First-principles data

crystal, symmetry, measured, method, heat of formation [eV/atom]
orthorhombic Ni2O6SiTi, "Pna21, #33", -, r2SCAN+U, -2.4
monoclinic MoO7Sn2, "P21/c, #14", -, r2SCAN+rVV10, -2.0
Ti2TaS5, Aem2, -, r2SCAN+rVV10, -1.5
orthorhombic FeMn2WZr2, "Cmcm, #63", -, r2SCAN, -0.1
monoclinic Fe2O3·5H2O, "C2, #5", -, r2SCAN+U+rVV10, -1.2
CrV3O8, P-1, -, r2SCAN+U, -2.4
YSi5, P-1, -, r2SCAN, -0.3
GaNbSbO5, Pbam, -, r2SCAN+rVV10, -2.1
trigonal Ge2In2S3, "P3m1, #156", -, r2SCAN+rVV10, -0.5
monoclinic FeGaMgNiO5, "Cm, #8", -, r2SCAN+U, -1.9
monoclinic O6Si2V, "C2/c, #15", -, r2SCAN+U, -2.8
GeV3OS4, P-1, -, r2SCAN+rVV10, -1.3
hexagonal BiCu, "P63/m, #176", -, optB86b-vdW, 0.1
triclinic Au5S4Sb, "P-1, #2", -, r2SCAN+rVV10, -0.1
tetragonal B3Mo5, "I4/mcm, #140", -, r2SCAN, -0.4
orthorhombic AuHg2Rh3Y2, "Pmmm, #47", -, r2SCAN+rVV10, -0.6
rhombohedral B2O2S, "R32, #155", -, r2SCAN+rVV10, -1.8
rhombohedral lithium beryllium phosphate (LiBePO4), "R3, #146", -, r2SCAN, -2.7
monoclinic Mg3Mn2N4, "C2/m, #12", -, HSE06, -0.6
orthorhombic CrCuF6Sr, "P212121, #19", -, r2SCAN+U, -3.0
Y4Cu4O9, Pmm2, -, r2SCAN+U, -2.6
monoclinic MnSi2W4, "P21/m, #11", -, r2SCAN, -0.1
orthorhombic CuScSe3Sr, "Cmcm, #63", -, r2SCAN+rVV10, -1.7
cubic AgBiMg, "F-43m, #216", -, r2SCAN+rVV10, -0.1
monoclinic O5TiW, "P21, #4", -, r2SCAN+rVV10, -2.8
monoclinic GeSb2Zn, "P21/c, #14", -, r2SCAN+rVV10, 0.1
cubic LuRu, "Pm-3m, #221", -, r2SCAN, -0.4
rhombohedral B4MnW, "R-3m, #166", -, r2SCAN, -0.3
cubic Ba3I3Sb, "Pm-3m, #221", -, HSEsol, -1.8
tetragonal Li2MnNi5O8, "P42/mmc, #131", -, r2SCAN+U, -1.6
nickeline (nickel monoarsenide), -, "formation enthalpy -72 kJ/mol (hexagonal, 298 K)", r2SCAN, -0.3
triclinic Cl7PrZr, "P-1, #2", -, r2SCAN+rVV10, -2.4